[r2SCAN] La10Ge3As3 in P31m, #157, neutral H interstitial (H_i), calculated in a cell of 48 atoms: D(E) averaged from about 0.4 eV below to about 0.4 eV above E_F = 0.871 states/eV per atom
[HSE06] CsBrCl2 in P6_3/mmc, #194: theoretical density = 2.264 g/cc, mean nearest-neighbour distance = 2.675 Å, a-axis lattice constant = 5.713 Å, lattice parameter c = 14.72 Å, average distance between each Cl atom and its closest neighbour = 2.386 Å